Calculated properties

compound, system, theory, remark, quadrupole coupling C_Q of ⁷¹Ga [MHz]
amorphous InGaZnO4 (cooled at 3 K/ps), "Ga atom (bonded to 4 O; 3.26 Å from the defect) at an O vacancy (charge +2; the missing O was bonded to 2 In, 1 Ga and 1 Zn; nearest metals Zn at 2.0 Å, In at 2.4 Å, Ga at 2.6 Å, In at 2.8 Å and Zn at 3.2 Å)", HSE06 on r2SCAN geometries, such values missed their lab check; a learned potential made the glass, 9.5